Simulation summary

compound; space group; system; method; remark; result; expt.
Ni3Co4Fe7; Pm, no. 6; -; EAM (force field); without LO-TO splitting; highest-frequency Γ mode without LO–TO splitting 297 1/cm; -
ordered W0.5Mo0.5S1.5Se0.5; P3m1, no. 156; under biaxial strain of -1.6% in the (0001) plane; PBE+D3(BJ); -; calculated smallest valence-to-conduction band gap at the same k-point 1.348 eV; -
Pd7Fe16Ho6; Fm-3m, no. 225; -; DFT (PBE); -; E_form -0.15 eV atom⁻¹; -
Zr10AlGaSb6; P-31m; -; PET-MAD-S 1.6 (machine-learned potential); -; lowest Γ-point phonon frequency excluding acoustic modes (imaginary reported as negative) 69.18 1/cm; -
Ni4PdCoMn2; Pmmm, no. 47; in the unit cell of Mn2PtPdNi4; DFT (PBEsol); -; "average nearest-neighbor distance ⟨d_NN⟩ 2.530 angstrom; ⟨d⟩ from the Co site to its 12 NNs 2.538 angstrom"; -
Ta3CN2; Amm2, no. 38; -; DFT (PBEsol); -; volume 11.5 Å³/atom; -
ZnZr; Pm-3m, no. 221; -; DFT (PBEsol); without LO-TO splitting; highest-frequency Γ mode without LO–TO splitting 181 1/cm; -
Ca3AsSb; Pmm2; -; LAK; -; "arithmetic mean of the Voigt and Reuss shear moduli 16.69 GPa; Hill-averaged Young's modulus 42.45 GPa; polycrystalline Poisson's ratio ν (Hill average) 0.272; aggregate compressional wave velocity V_P 4.336 km s⁻¹; v_t (polycrystal) 2.427 km s⁻¹"; -
Sn2STe; Pm; +1.5% biaxial strain in the (010) plane; DFT (PBEsol); -; volume 29.6 Å³/atom; -
MnMo; Cmmm, no. 65; -; PW91; -; "near-Fermi-level density of states (DOS, window half-width ≈ 0.2 eV) 0.986 states/eV per atom; mean magnitude of the group velocity on the Fermi surface 4.335 10⁵ m/s; spin polarisation of the electronic states near the Fermi level 38.20 %; maximum site-projected spin moment 1.541 μ_B"; -
ordered In0.25Ga0.25Al0.5Sb; P-4m2, no. 115; ε_[110] = +1%, uniaxial; DFT (PBE); -; "energy difference ΔE with respect to the unstrained lattice 0.475 meV/atom; longitudinal stress in uniaxial tension (+) or compression (−) 0.498 GPa"; -
ScSb; Fm-3m; on the lattice of ScBi; PET-OMAD-S (machine-learned potential); -; "arithmetic mean of the Voigt and Reuss shear moduli 32.12 GPa; Hill-averaged Young's modulus 80.20 GPa; c11 123.3 GPa; c12 18.12 GPa; c44 22.83 GPa"; -
ordered Si0.5Ge2.5N4; Pm, no. 6; under biaxial strain of +0.5% in the (001) plane; DFT (LDA); -; calculated VBM–CBM gap 2.60 eV; -
AgNiSi4; P4/mmm, no. 123; -; DFT (PBE); -; near-Fermi-level density of states (DOS, window half-width ≈ 0.2 eV) 0.368 states/eV per atom; -
NiCoFe2B2; Fmm2, no. 42; under biaxial strain of +1.5% in the (001) plane; RPBE; -; net magnetization 0.75 Bohr magnetons per atom; -
ordered CsI0.5Br0.5; P4/mmm, no. 123; -; GW (G0W0 from PBEsol); -; calculated smallest valence-to-conduction band gap at the same k-point 5.762 eV; -
AlSc5N6; P-6m2, no. 187; -; DFT (PBEsol); without LO-TO splitting; highest-frequency Γ mode without LO–TO splitting 769 1/cm; -
ordered Sc0.5Ga0.5N; P3m1, no. 156; -; DFT (PBE); -; harmonic mean of the directional hole effective masses 2.549 m₀; -
Sc2YN3; C2/m, no. 12; -; MACE-MPA-0+D3(BJ) (machine-learned potential); -; volume 12.4 Å³/atom; -
CoSi; P63/mmc, no. 194; -; PET-OMat-S (machine-learned potential); -; E_form -0.37 eV atom⁻¹; CoSi (P213): formation enthalpy = -100.8 kJ/mol (298 K)
zinc-blende MgSe; F-43m, no. 216; -; HSE06@PBE; -; calculated VBM–CBM gap 3.55 eV; band gap = 4.05 eV (zinc blende, 300 K)
HfZrGe2O8; I-4; -1% biaxial strain in the (001) plane; DFT (PBE); -; calculated smallest valence-to-conduction band gap at the same k-point 4.208 eV; -
Ge2SbScTe5; P3m1, no. 156; -; DFT (r2SCAN); -; harmonic mean of the directional hole effective masses 0.078 m₀; -
buetschliite (CaK2C2O6); -; under biaxial strain of -0.5% in the (0001) plane; DFT (PBE); -; strain along the (0001) plane normal 0.508 %; -